Simulation summary

compound & space group & functional & remark & result \\
\hline
BiCu2O4 & I41/a & r²SCAN+rVV10 & - & largest atomic moment 0.55 μB; magnetisation 0.00 T \\
ScMnPt6 & P4/mmm & r2SCAN & the magnetic order is undecided & largest atomic moment 4.12 μB; magnetisation 0.44 T; size of the spin polarisation at Fermi level 15 %; lead of parallel spins over the best other order 4 meV per magnetic atom \\
Ce$_{4}$Rh$_{4}$Si$_{3}$ & No. 15 & r2SCAN & the magnetic order is undecided & largest atomic moment 0.82 μB; magnetisation 0.19 T; size of the spin polarisation at Fermi level 50 %; lead of parallel spins over the best other order 0.0 meV per magnetic atom \\
MnSn$_{2}$O$_{6}$ & No. 60 & HSE06 & the magnetic order is undecided & largest atomic moment 2.58 μB; magnetisation 0.00 T; lead of parallel spins over the best other order -1 meV per magnetic atom \\